First-principles data

Ba2BiCuS5 [Cmc21] by r2SCAN+rVV10 → mean atoms-in-molecules (AIM) basin volume for Ba 25.5 Å^3, mean atoms-in-molecules (AIM) basin volume for Bi 22.5 Å^3, mean atoms-in-molecules (AIM) basin volume for Cu 13.1 Å^3, mean atoms-in-molecules (AIM) basin volume for S 29.5 Å^3
α-Ti₂Be₁₇ by DFT-r2SCAN → mean atoms-in-molecules (AIM) basin volume for Ti 10.6 Å^3, mean atoms-in-molecules (AIM) basin volume for Be 4.2 Å^3
Hg₂V₂O₇ [Pnma] by DFT-r2SCAN → mean atoms-in-molecules (AIM) basin volume for Hg 18.8 Å^3, mean atoms-in-molecules (AIM) basin volume for V 6.6 Å^3, mean atoms-in-molecules (AIM) basin volume for O 12.8 Å^3
HfTaMn4 [P-3m1] by DFT-r2SCAN → mean atoms-in-molecules (AIM) basin volume for Hf 14.9 Å^3, mean atoms-in-molecules (AIM) basin volume for Ta 17.4 Å^3, mean atoms-in-molecules (AIM) basin volume for Mn 14.4 Å^3
lithium monoboride (LiB) [P6₃/mmc] by DFT-r2SCAN → mean atoms-in-molecules (AIM) basin volume for Li 3.6 Å^3, mean atoms-in-molecules (AIM) basin volume for B 18.1 Å^3
Ca₃As₄ [Fdd2] by r2SCAN+rVV10 → mean atoms-in-molecules (AIM) basin volume for Ca 14.2 Å^3, mean atoms-in-molecules (AIM) basin volume for As 32.1 Å^3
NH₄BPO₄F [P2₁3] by DFT-r2SCAN → mean atoms-in-molecules (AIM) basin volume for N 15.8 Å^3, mean atoms-in-molecules (AIM) basin volume for H 2.9 Å^3, mean atoms-in-molecules (AIM) basin volume for B 1.1 Å^3, mean atoms-in-molecules (AIM) basin volume for P 2.8 Å^3, mean atoms-in-molecules (AIM) basin volume for O 15.6 Å^3, mean atoms-in-molecules (AIM) basin volume for F 16.7 Å^3
C₁₇H₁₅BrN₂O₂ [P1̄] by r2SCAN+rVV10 → mean atoms-in-molecules (AIM) basin volume for C 9.9 Å^3, mean atoms-in-molecules (AIM) basin volume for H 6.5 Å^3, mean atoms-in-molecules (AIM) basin volume for O 15.6 Å^3, mean atoms-in-molecules (AIM) basin volume for N 13.7 Å^3, mean atoms-in-molecules (AIM) basin volume for Br 35.5 Å^3
MgZrRh2 [Fm-3m] by DFT-r2SCAN → mean atoms-in-molecules (AIM) basin volume for Mg 5.3 Å^3, mean atoms-in-molecules (AIM) basin volume for Zr 12.9 Å^3, mean atoms-in-molecules (AIM) basin volume for Rh 23.2 Å^3
La₃Cu₄Zn₄ [Immm] by DFT-r2SCAN → mean atoms-in-molecules (AIM) basin volume for La 23.2 Å^3, mean atoms-in-molecules (AIM) basin volume for Cu 19.4 Å^3, mean atoms-in-molecules (AIM) basin volume for Zn 18.7 Å^3
LiMn₂(PO₄)₂·2H₂O [P1] by r2SCAN+U → mean atoms-in-molecules (AIM) basin volume for Li 3.2 Å^3, mean atoms-in-molecules (AIM) basin volume for Mn 9.2 Å^3, mean atoms-in-molecules (AIM) basin volume for H 1.6 Å^3, mean atoms-in-molecules (AIM) basin volume for P 2.8 Å^3, mean atoms-in-molecules (AIM) basin volume for O 15.5 Å^3
Sc6Ag5Bi [Immm] by DFT-r2SCAN → mean atoms-in-molecules (AIM) basin volume for Sc 12.4 Å^3, mean atoms-in-molecules (AIM) basin volume for Ag 28.0 Å^3, mean atoms-in-molecules (AIM) basin volume for Bi 34.7 Å^3